Computed values

r2SCAN+rVV10 predicts that polar orthorhombic HfO2 (space group 29) with cation-site Ho at 6.25% and compensating O vacancies on 1.56% of the O sublattice (zero stress, single Hf30Ho2O63 SQS cell, homogeneous polarization switching with polar and spacer layers interchanged) (remark: this method missed its lab check; another path to the same state is lower; real films switch at far lower fields) has a forward intrinsic coercive field (maximum-slope estimate from the switching path) of 17.5 MV/cm and an intrinsic switching field from the maximum slope of the energy path, backward of 15.0 MV/cm.